Calculations on Hg3SeTe2 [P3m1, No. 156] with GGA-PBE yield a bulk modulus B of 36 GPa.
Calculations on CaCoNiP2 [I-4m2, No. 119] with MACE-MPA-0 (machine-learned potential) yield a bulk modulus B of 99 GPa.
Calculations on O8Ti2VW [C2/m, No. 12] with PET-OMat-S (machine-learned potential) yield a bulk modulus B of 207 GPa.
With LDA, we obtain for ordered In0.5Al0.5Bi [R-3m, No. 166] a bulk modulus B of 56 GPa.
Calculations on ordered Hf0.75Zr0.25N [Cmmm, No. 65] (using the Hf3TiN4 cell parameters) with r2SCAN+D3(BJ)-ATM yield a bulk modulus B of 345 GPa.
With MEAM (force field), we obtain for MnNi4 [R-3m, No. 166] a bulk modulus B of 174 GPa.
Calculations on SnSi2Ge3 [C2221] with GFN1-xTB (tight binding) yield a bulk modulus B of 75 GPa.
Calculations on cubic perovskite cesium cadmium tribromide with r²SCAN yield a bulk modulus B of 29 GPa.